First-principles data

ordered Cd0.6Zn0.4S (space group R3m, rhombohedral), -1% [11-20] uniaxial strain / PET-OMat-S (machine-learned potential) / E(ε) − E(0): 0.444 meV/atom / uniaxial stress (tension positive): -0.602 GPa